Computed values

* NaMnCrF6 in P321: r2SCAN+U mass per unit volume 3.49 g/cm3, decomposition energy ΔE<sub>d</sub> (compound minus competing phases) -13 meV/atom [lab value: density = 3.52 g/cm³ (single crystal)]
* CaMg4Au in Pmma: DFT (r2SCAN) mass per unit volume 3.86 g/cm3, decomposition energy ΔE<sub>d</sub> (compound minus competing phases) 14 meV/atom, cohesive energy (E<sub>coh</sub>) 2.40 eV per atom, total density of states (TDOS) at E<sub>F</sub> 0.39 per eV per atom
* NiSiTb in Pnma, no. 62: DFT (r2SCAN) mass per unit volume 8.00 g/cm3, total density of states (TDOS) at E<sub>F</sub> 0.60 per eV per atom
* ilmenite CoO<sub>3</sub>Ti: DFT (r2SCAN) mass per unit volume 5.04 g/cm3, decomposition energy ΔE<sub>d</sub> (compound minus competing phases) 8 meV/atom, cohesive energy (E<sub>coh</sub>) 6.05 eV per atom [lab value: density = 5 g/cm³]
* AgMg2GaTe4 in I-4: r2SCAN+rVV10 mass per unit volume 4.81 g/cm3, decomposition energy ΔE<sub>d</sub> (compound minus competing phases) 23 meV/atom, cohesive energy (E<sub>coh</sub>) 3.12 eV per atom
* Ca6VO8 in Fm-3m: DFT (r2SCAN) mass per unit volume 3.36 g/cm3, decomposition energy ΔE<sub>d</sub> (compound minus competing phases) 32 meV/atom, cohesive energy (E<sub>coh</sub>) 5.78 eV per atom
* GaSbO4 in I41md: DFT (r2SCAN) mass per unit volume 6.54 g/cm3, decomposition energy ΔE<sub>d</sub> (compound minus competing phases) -103 meV/atom, cohesive energy (E<sub>coh</sub>) 4.55 eV per atom [lab value: GaSbO4 (tetragonal, P42/mnm): density = 6.57 g/cm³ (powder, from lattice parameters, X-ray density)]
* AsSb<sub>3</sub>Te<sub>3</sub> in R3m, no. 160: DFT (r2SCAN) mass per unit volume 6.21 g/cm3, decomposition energy ΔE<sub>d</sub> (compound minus competing phases) 33 meV/atom, cohesive energy (E<sub>coh</sub>) 2.53 eV per atom
* NaPd3H2 in Cmmm: DFT (LDA) mass per unit volume 8.83 g/cm3, decomposition energy ΔE<sub>d</sub> (compound minus competing phases) -18 meV/atom, total density of states (TDOS) at E<sub>F</sub> 0.27 per eV per atom
* P<sub>2</sub>S<sub>2</sub>Te in C2/m, no. 12: r2SCAN+rVV10 mass per unit volume 3.64 g/cm3, decomposition energy ΔE<sub>d</sub> (compound minus competing phases) 164 meV/atom, cohesive energy (E<sub>coh</sub>) 3.13 eV per atom
* CoZn<sub>3</sub> in P6<sub>3</sub>/mmc, no. 194: DFT (r2SCAN) mass per unit volume 8.26 g/cm3, decomposition energy ΔE<sub>d</sub> (compound minus competing phases) 57 meV/atom, cohesive energy (E<sub>coh</sub>) 2.28 eV per atom, total density of states (TDOS) at E<sub>F</sub> 0.38 per eV per atom
* spinel GeMg<sub>2</sub>O<sub>4</sub>: DFT (r2SCAN) mass per unit volume 4.39 g/cm3, decomposition energy ΔE<sub>d</sub> (compound minus competing phases) -18 meV/atom, cohesive energy (E<sub>coh</sub>) 5.23 eV per atom [lab value: density = 4.389 g/cm³ (spinel, single crystal, 298 K)]
* Ba2SrY2Cu2PtO10 in C2/m: DFT (r2SCAN) mass per unit volume 6.73 g/cm3, decomposition energy ΔE<sub>d</sub> (compound minus competing phases) -7 meV/atom, cohesive energy (E<sub>coh</sub>) 5.54 eV per atom
* AgCdGaS3 in Cm: r2SCAN+rVV10 mass per unit volume 4.75 g/cm3, decomposition energy ΔE<sub>d</sub> (compound minus competing phases) 30 meV/atom, cohesive energy (E<sub>coh</sub>) 3.44 eV per atom
* OPb in P4/nmm, no. 129: DFT (r2SCAN) mass per unit volume 8.74 g/cm3, decomposition energy ΔE<sub>d</sub> (compound minus competing phases) -196 meV/atom, cohesive energy (E<sub>coh</sub>) 4.08 eV per atom [lab value: density = 9.36 g/cm³ (red, 298 K), cohesive energy = 3.4214 eV per atom (red, 0 K)]
* Bi<sub>17</sub>O<sub>34</sub>W<sub>3</sub> in P1, no. 1: r2SCAN+U+rVV10 mass per unit volume 9.07 g/cm3, decomposition energy ΔE<sub>d</sub> (compound minus competing phases) 57 meV/atom